Computed values

amorphous SiO2 with 4.1 OH per nm², band of the O-H stretch of OH bonded to Si (2 modes per cell) at the reacting site before the step O-H* + SiPh(OMe)3 → O-SiPh(OMe)2* + MeOH, 1.5 nm² cell / r2SCAN+rVV10 (remark: such values missed their lab check in r2SCAN+rVV10; one small patch, and a learned potential made the glass) / position of the band's lowest-lying mode in the harmonic approximation 3831 1/cm / harmonic vibrational frequency of the band's highest mode 3861 1/cm / ω$_{harm}$ for an E-field along the surface normal 3859 1/cm / band position (harmonic, electric vector parallel to the surface) 3835 1/cm